DFT results

At the SevenNet-l3i5 (machine-learned potential) level, a Mo(Nb)⁰ center in NbMoSe4 in P-6m2, No. 187 (supercell size: 24 atoms, reference: pure elements) (remark: doubtful: it includes the strain energy of another functional's geometry) shows an energy of formation of 0.30 eV.
At the GGA-PBE level, an In(Sc)⁰ center in YSc2In2N5 in C2/m, No. 12 (30-atom simulation cell) shows a computed width of the largest electronic gap close to EF of 1.800 eV and a computed energy separation between the highest filled and lowest empty states of 1.800 eV.